Calculated properties

compound & space group & method & 450 nm reflectance [%] & 550 nm reflectance [%] & 633 nm reflectance [%] & 650 nm reflectance [%] \\
\hline
BaNiCuGa & R3m & DFT (r2SCAN) & 49 & 55 & 56 & 55 \\
monoclinic Au4 Sr3 Zn2 & C2/m, #12 & DFT (r2SCAN) & 55 & 55 & 55 & 55 \\
trigonal Ge1 Si1 Te3 & P-31m, #162 & r2SCAN+rVV10 & 45 & 38 & 36 & 35 \\
orthorhombic Rh1 S3 Y4 & Cmmm, #65 & DFT (r2SCAN) & 37 & 36 & 26 & 25 \\
ScZr2In & P4/mmm & DFT (r2SCAN) & 50 & 55 & 66 & 66 \\
PdPtB & Pmn21 & DFT (r2SCAN) & 46 & 50 & 48 & 48 \\
cubic Cu3 F12 La1 Li4 & Im-3, #204 & r2SCAN+U & 6 & 6 & 6 & 6 \\
tetragonal As4 Ca2 Ni3 Pd1 & P-4m2, #115 & DFT (r2SCAN) & 31 & 48 & 61 & 62 \\
monoclinic Ga1 Ir2 Zn3 & C2/c, #15 & DFT (r2SCAN) & 40 & 43 & 50 & 52 \\
Ca3Au8Al3 & C2/m & DFT (r2SCAN) & 62 & 67 & 70 & 70 \\
Sc2Mg5Al & Amm2 & DFT (r2SCAN) & 53 & 60 & 63 & 63 \\
orthorhombic Ag1 Pt1 Sn2 Sr2 & Pmc2_1, #26 & DFT (r2SCAN) & 48 & 44 & 38 & 42 \\